Calculated properties

G0W0@ωB97X-D3(BJ)//ωB97X-D3(BJ) gives gaseous GeO(OH)2 (name: dihydroxooxogermanium) (remark: not checked against measurements) an ionisation energy of occupied level 8, counted from the highest, degenerate levels grouped of 20.1 eV, an ionisation energy of occupied level 9, counted from the highest, degenerate levels grouped of 28.2 eV and an ionisation energy of occupied level 10, counted from the highest, degenerate levels grouped of 32.3 eV.
HSE06 hybrid DFT gives an As vacancy near the interface of pseudomorphic Al₀.₂₅Ga₀.₇₅As on GaAs(001) (3.5 Å deep in GaAs, measured from interface 1, 4-fold coordinated by Ga) (remark: one site in one model; a metastable level; this method missed its lab check) a Franck–Condon (vertical) charge transition level, +3 → +2, above the GaAs valence band edge of 0.42 eV, a Franck-Condon shift in the final state of the +3 → +2 charge transition of 0.33 eV and a ΔQ (+3/+2) of 5.2 amu^½ Å.
r²SCAN ΔSCF on r²SCAN+rVV10 geometries predicts that an N atom (bonded to 2 C and Ti, and to Cu of the surface; one of 2 alike) of intact adsorbed Ti(NMe2)4 on clean Cu(111) (surface coverage 0.67 nm⁻²) (remark: not checked against measurements) has a N 1s BE shift vs. N bonded to 2 C and Ti in Ti(NMe2)4(g) (adsorbate-free surface WF added) of 0.42 eV, an initial-state part of the N 1s shift (relative to N bonded to 2 C and Ti in gaseous Ti(NMe2)4, after adding the adsorbate-free surface's work function) of 2.55 eV and a final-state (screening) part of the N 1s shift (relative to N bonded to 2 C and Ti in gaseous Ti(NMe2)4, after adding the adsorbate-free surface's work function) of -2.13 eV.
DFT (PBEsol) gives Ta₃₆Al₂₄C₄₀ (amorphous) (amorphized by a melt-quench cycle) (remark: some light atoms bonded to each other; a learned potential made the glass) an electronic DOS N(εF) per atom of 0.34 states/(eV atom).
r²SCAN + one-dimensional multiphonon theory with HSE06 coupling gives a pair made of a N-site vacancy and P substituting for Si in beta-silicon nitride (P6₃/m, no. 176) (N site, CN = 3 (Si), d_avg = 1.74 Å, M = 1 μB (q = +1), 0 μB (q = 0)) (remark: one charge is never the lowest (negative U); from an extrapolated curve; such values missed their lab check badly, and real capture can be far faster) a σp(T = 300 K) for direct multiphonon capture of a hole at a defect of charge 0 of 1.1e-14 cm².
r2SCAN meta-GGA predicts that Se substituting for O in tetragonal PTO (at the 1b Wyckoff position with 1 Ti nearest neighbours, average distance 1.76 Å) has a closest selenium–oxygen distance, charge state +6 of 1.73 Å, a displacement of Se from the lattice site in charge state +6 of 1.86 Å, a closest selenium–titanium distance, charge state +1 of 2.45 Å and a displacement of Se from the lattice site in charge state +1 of 0.02 Å.
optB86b-vdW on r²SCAN geometries predicts that Cu on Ta's site in TaN (P-62m) (the lowest of the inequivalent sites, rich limits set by the pure elements or spontaneous vacancies, ignoring other compounds) (remark: not checked against measurements; may not be converged with the cell's size) has a Cu impurity formation energy in the Ta-rich limit, referenced to bulk Cu of 3.37 eV and a Cu impurity formation energy in the N-rich limit, referenced to bulk Cu of 0.69 eV.
HSE06 hybrid DFT predicts that V_O near the interface of orthorhombic Hf₀.₅Zr₀.₅O₂ with its (100) face on amorphous Al₂O₃ (a-Al₂O₃ side, 2.9 Å from interface 2, site with 3 Al nearest neighbors) (remark: one site in one model) has a net spin magnetic moment in charge state +2 of 0.00 μB and a shortest Al-Al distance across the vacancy in charge state +2 of 3.36 Å.
r²SCAN+rVV10 gives acetylacetone (enol) adsorbed on GaN(0001), with H on three in four of the top Ga atoms (intact molecule, surface coverage 0.95 nm^-2) (remark: the slab has an unscreened polarization field; at best metastable, as a reacted form is lower in r2SCAN+rVV10; a bond of the surface opens) a shortest bond from adsorbate O to surface Ga of 1.98 Å, a largest Δd(C-O) on adsorption of 0.029 Å, a largest Δd(O-H) on adsorption of -0.023 Å and a largest adsorption-induced change in C-C bond length of -0.016 Å.
r²SCAN with semicore states gives an O atom (bonded to 1 In and 2 Ga at 1.82 to 2.29 Å) in amorphous In-Ga mixed oxide with a molar In-to-Ga ratio of 3:1 (defect-free, melt-quenched sample 5) (remark: such values missed their lab check; a learned potential made the glass) a nuclear quadrupole coupling constant C_Q of ¹⁷O of 4.33 MHz.
PW6B95-D3(BJ)//ωB97X-D3(BJ) predicts that the reactant-side complex (gas-phase ligand exchange, TaH₃Br₂ + BH₃ → TaH₄Br + BH₂Br) (S = 0) (remark: not checked against measurements) has an enthalpy relative to the separated reactants at 298 K of -218.2 kJ/mol.
LAK on r²SCAN geometries gives an O atom (bonded to 1 Ga and 2 Zn at 1.83 to 1.99 Å) (the higher in coupling of 2 such) in amorphous Ga-Zn mixed oxide with a molar Ga-to-Zn ratio of 1:1 (defect-free, melt-quenched sample 7) (remark: such values missed their lab check; a learned potential made the glass) a nuclear quadrupole coupling constant C_Q of ¹⁷O of 3.74 MHz.
harmonic transition-state theory on RPBE//rev-vdW-DF2 gives the elementary step CH₃N* + * → CH₂N* + H* on Ni₂Al₃(101̄1) with Al termination a log10(kf/s⁻¹) at 200 °C of 6.1, a log10(kf/s⁻¹) at 300 °C of 7.2, a log10(kf/s⁻¹) at 400 °C of 8.0 and a log₁₀(k_−1/s⁻¹), reverse step, per site with θ = 1 for each reacting adsorbate, T = 300 °C of 7.2.
r²SCAN+rVV10 predicts that the etch reaction FeCl2(s) + CH4(g) → FeCl(CH3)(g) + HCl(g) of FeCl₂ (bulk) (C2/m) has an energy of the overall reaction per atom removed of 4.18 eV.
r²SCAN+rVV10 gives the band of the bend of GeH bonded to three Si (2 modes per cell) at the reacting site after the step O-H* + SiMe3(NMe2) → O-SiMe3* + HNMe2 on Si₀.₅Ge₀.₅(100), with OH on each dimer's Si and H on its Ge, on alternate sides of the row (lateral cell size 1.2 nm²) (remark: one random arrangement of the alloy; the product may have lower forms) an intensity-weighted band centre (harmonic) of 560 1/cm and a harmonic vibrational frequency upon H-to-D isotopic substitution of 402 1/cm.
HSE06-D3(BJ)//r²SCAN+rVV10 with a ωB97M-V cluster correction gives the reaction Si-H* + SiH3(NMe2) → Si-SiH3* + HNMe2 (ligand exchange on a hydrogen-ended surface) on 2×1-reconstructed Si(100) surface with each dimer atom capped by a single hydrogen atom (periodic cell with a 1.18 nm² cross section) (remark: not checked against measurements) a ΔE_ads of the pre-reaction complex (negative when bound) of -0.46 eV, a reaction energy from separated reactants to separated products of 0.11 eV, a reaction energy ΔEr before product desorption, referenced to the separated reactants of -0.19 eV and an energy cost of releasing the product molecule from the surface into the gas phase of 0.30 eV.
PBEsol at r²SCAN's lattice predicts that Mg on Si's site next to Ti on Si's site in 4H-SiC (P63mc) (4H polytype, charge -1, C1 symmetry, local vibrational mode: the 2nd highest of 4, mostly of atoms other than the defect's Mg, in a phonon gap) (remark: its lab check passed, but had no case like this) has a harmonic frequency of 666 1/cm.
r²SCAN+rVV10 gives the band of the wag of AsH2 bonded to Ge (one mode per cell) at the reacting site after the step AsH3(g) + H* → AsH2* + H2(g) (at a surface Ge atom) on H-covered Ge(111) (1.2 nm² cell) (remark: not checked against measurements; the product may have lower forms) an IR intensity per cell from the dynamic dipole normal to the surface of 2.2 km/mol.
HSE06 on r²SCAN geometries predicts that an O atom (neighbours Ga at 1.83 Å (which has 4 O), Zn at 1.93 Å (4 O), In at 2.14 Å (4 O); 2.96 Å from the defect) at an O vacancy holding one H (charge 0; as H on metal; the missing O was bonded to 2 In and 2 Zn; nearest metals Zn at 1.7 Å, Zn at 1.8 Å, Ga at 2.7 Å, In at 2.7 Å and Ga at 3.3 Å) in amorphous InGaZnO₄ cooled from the melt at 270 K/ps (remark: not checked against measurements; a learned potential made the glass; it may ionize in a larger cell; this form is never the stable one in HSE06) has an isotropic ¹⁷O hyperfine constant a_iso of -131 MHz, a smallest-magnitude ¹⁷O A-tensor principal component of -112 MHz, a principal value of A(¹⁷O) with the second-largest magnitude of -112 MHz and a largest-magnitude ¹⁷O A-tensor principal component of -169 MHz.
rev-vdW-DF2 gives AlH(CH3) adsorbed on Al-terminated θ-CuAl2(001) precovered with 2.2 dmap per nm² (1.83 nm² cell, dmap: 1-dimethylamino-2-propoxide) (remark: the surface itself rearranges) a work-function difference between the surface with and without the adsorbate of 0.12 eV and a highest unscaled harmonic adsorbate frequency ω_max of 2998 1/cm.
r2SCAN meta-GGA gives the recoil ejection of OSiF2(OH) from the surface of HF-modified (5.5 nm⁻²) reconstructed a-SiO₂ surface with free OH (recoil group: whole OSiF₂(OH), direction: outward normal, surface attachment: 1 O-Si bond, depth of group's O below highest atom: 2.54 Å, cell: 1.45 nm², temperature: 0 K) (remark: a learned potential made the glass) a mean Bader charge on the bonded Si neighbors before the kick of 3.24 e.
harmonic transition-state theory on RPBE//rev-vdW-DF2 predicts that H split-off from the Ru(C₆H₆)(chd) adsorbate, leaving Ru(cyclo[CCHCHCHCHCH])(chd)* and H*, on Ru(101̄5) precoated with 5.9 NH per square nanometre (1.69 nm² cell, chd: 1,3-cyclohexadiene) (remark: the layer rearranges into a higher form than its reference, and a lower one may exist; the search may have missed a lower arrangement of the layer; may be too fast, as any rise to the separated fragments isn't counted) has a log10 of the unblocked reaction probability per gas-surface encounter at 300 °C (no blocking by the layer) of -17.9.
r2SCAN meta-GGA gives an In atom (bonded to 5 O; 3.90 Å from the defect) at an O vacancy with one H 3.6 Å away (charge -1; as H on metal; the missing O was bonded to 2 In, 1 Ga and 1 Zn; the metals nearest to the vacant site are Zn at 1.8 Å, In at 1.8 Å, Zn at 2.5 Å, In at 2.7 Å and In at 3.5 Å) in a-In–Ga–Zn–O with cation ratio In:Ga:Zn = 4:1:1 (remark: not checked against measurements; a learned potential made the glass; it may ionize in a larger cell; metals trap two of the electrons, and in HSE06 such forms are almost never as stable as charge +1; without the cell's charged background, about 0.2 eV higher per unit of positive charge; with the core hole its sign may differ) an initial-state In 1s core-level shift (CLS) from the mean In binding energy in the defect-free film of -0.11 eV and an initial-state In 1s core-level shift (CLS) from the same atom's binding energy in the pristine structure of -0.33 eV.
r²SCAN on r²SCAN+rVV10 geometries predicts that a surface O atom (bonded to 2 Zn, and to Al of the adsorbate; 0.1 Å above the adsorbate-free surface's top heavy atom) beside the adsorbed product of the step AlMe2* → AlMe* + Me* (earlier: AlMe3 monomer dissociates at its bond to Me) on unfunctionalized (101̄0) face of ZnO in the wurtzite structure (surface coverage 0.75 nm⁻²) (remark: the product may have lower forms) has an atoms-in-molecules (AIM) charge on O in the ground state of -1.40 e and a Q_Bader of O (final state, incl. core-hole charge) of -0.84 e.
r²SCAN ΔSCF on HSE06 geometries gives an O atom (bonded to 1 Ga at 1.84 Å and 2 Hf at 2.07 to 2.25 Å; 2.6 Å from the defect's centre; 0.7 Å into the amorphous HfO2 from the interface) at an O vacancy (charge +2; 0.5 Å into the amorphous In3GaZn2O8 from the interface) in a stack of amorphous HfO2 on amorphous In3GaZn2O8 (remark: atoms' shifts narrowly missed their lab check; one small model of the interface; includes a wider rearrangement of the stack) an O 1s BE shift (reference: mean peak position inside the amorphous HfO₂, defect absent) of 0.82 eV.
r²SCAN+rVV10//rev-vdW-DF2 predicts that the reaction Mo(acac)3* + O* → Mo(CH3C(O)CC(CH3)O)(acac)2* + OH* on Mo(110) precovered with 6.8 O per nm² (1.75 nm² cell, acac: acetylacetonate) (remark: the same calculation in rev-vdW-DF2 missed its lab check on clean surfaces' barriers; close to its periodic image, so may depend on the cell's size; the clean surface's cell may differ in width) has a transition-state destabilization relative to the clean surface, both energies referenced to the gas (positive = less stable) of 2.81 eV.
RPBE//r²SCAN+rVV10 predicts that the reaction H(surface) + HBr(g) → Br(surface) + H2(g) on diamond(100)-(2×1), with one H on each dimer atom, after replacing 15.8 H per nm² by Br (lateral cell area of 1.01 nm²) (remark: r2SCAN+rVV10 missed its lab check on metals; a rebuilt layer, which a real surface needn't reach) has a coverage-averaged reaction energy, 0 → this coverage of 2.39 eV and an avg. reaction energy, initial coverage 11.9 nm⁻², final coverage as stated of 3.87 eV.
PBE0-D3(BJ)//ωB97X-D3(BJ) predicts that the product complex of the gas-phase ligand exchange NbF5 + GeH4 → NbHF4 + GeH3F (singlet) (remark: not checked against measurements) has an enthalpy relative to the separated reactants at 298 K of 70.9 kJ/mol.
r²SCAN+rVV10 gives a surface O atom (bonded to 2 Hf, and to Ti of the adsorbate; 0.8 Å below the adsorbate-free surface's top heavy atom; one of 2 alike) beside the adsorbed product of the step O-H* + Ti(OiPr)4 → O-Ti(OiPr)3* + iPrOH on hydroxylated monoclinic HfO2(001), with 7.6 bridging OH per nm² (coverage 0.95 per nm²) (remark: the product may have lower forms) a minimum O–Hf bond length of 2.05 Å, a largest bonded O–Hf distance of 2.14 Å and a distance from surface O to the bonded Ti atom of the adsorbate of 1.99 Å.
r²SCAN with semicore states predicts that a Zn atom (bonded to 4 O at 1.95 to 2.07 Å) in amorphous In-Zn oxide (In:Zn = 2:1) (defect-free, quenched sample 4) (remark: such values missed their lab check; a learned potential made the glass) has a zinc-67 quadrupolar coupling C_Q of 21.9 MHz.
HSE06 hybrid DFT gives Zn_Si near the a-SiO₂/a-InGaZnO₄ interface (model 2) (a-SiO₂ side, 1.9 Å from interface 2, site with 4 O nearest neighbors) (remark: one site in one model) a net spin magnetic moment in charge state 0 of 0.00 μB, a shortest interatomic distance from the Zn atom to a bonded neighbour, O, charge state 0 of 1.828 Å and an intrinsic atomic orbital charge, Zn atom, q = 0 of 1.51 e.
HSE06 hybrid DFT predicts that a pair made of N substituting for O and Mg substituting for In in cubic indium(III) oxide (charge +2, spin 1, on the In site with 6 O at a mean 2.19 Å, about C1 symmetry, nucleus: In with 5 O at 2.09 to 2.19 Å and 1 N at 2.55 Å, 2.55 Å from the atom with the most spin) (remark: the isotropic part lacks core polarization) has a Fermi contact hyperfine parameter a of ¹¹⁵In of -22.0 MHz and a ¹¹⁵In dipolar hyperfine coupling T (A∥ = A_iso + 2T) of 5.94 MHz.